DFT results

Crystal	Space group	Case	Functional	Remark	Result	measured
monoclinic In3AsS3	Cm	-2.25% biaxial strain in the (010) plane	HSE06	-	calculated smallest direct gap 1.482 eV; energy relative to the unstrained cell 6.287 meV/atom; mean in-plane stress, positive in tension -1.565 GPa	-
Ba3CaAg4Se2Te2F4	I4mm	+1.6% biaxial strain in the (001) plane	HSE06	-	calculated smallest direct gap 1.923 eV; energy relative to the unstrained cell 1.945 meV/atom; mean in-plane stress, positive in tension 0.936 GPa	-
monoclinic Ca2MoO5	C2	-2.25% biaxial strain in the (001) plane	PBEsol0	-	calculated smallest direct gap 5.345 eV	-
rhombohedral tin disulfide (SnS2)	R-3m	-	RS-DDH	doubtful: the k-mesh, or the interpolation on it, may be too coarse	calculated smallest direct gap 2.940 eV	SnS2 (CdI2 type (C6), P-3m1): smallest direct gap = 2.88 eV (direct transition, optical absorption)
monoclinic YAlN2	C2/m	-	HSE06@PBE	-	calculated smallest direct gap 2.790 eV	-
trigonal Ge2As2Te5	P-3m1	+1.5% uniaxial strain along [0001]	HSE06	-	calculated smallest direct gap 0.657 eV	-
Na4CsH5	R-3m	-	DD-r2SCANH	-	calculated smallest direct gap 4.342 eV	-
monoclinic ordered Cd0.6Zn0.4Te0.8Se0.2	Cm	-	r²SCAN	-	calculated smallest direct gap 1.143 eV	-
tetragonal LiLa2AgO2Se2	P-4m2	-	HSE06	-	calculated smallest direct gap 3.011 eV	-
tetragonal VNbO5	P4/nmm	+1.5% uniaxial strain along [100]	MN12-SX	-	calculated smallest direct gap 3.046 eV	-
KLiZn3O4	Cm	-	evGW@r2SCAN	-	calculated smallest direct gap 4.462 eV	-
monoclinic silicon disulfide (SiS2)	C2/m	-	r²SCAN	doubtful: it relaxed to a cell whose proportions differ from the given one's by over 8%	calculated smallest direct gap 1.825 eV	-